Formula, Functional, Remark, "log10(k_rev/s⁻¹) at 300 °C, per site at unit coverages"
formation of Ni* and cyclo[C(CHCH3)CHCHCHCH]* from Ni(cyclo[C(CHCH3)CHCHCHCH])* on the Ni2Al3(10-11) surface terminated by Al atoms, harmonic transition-state theory on rev-vdW-DF2, this method missed its lab check on barriers; the surface itself rearranges; a lower minimum than the products' lies just after the saddle, 6.3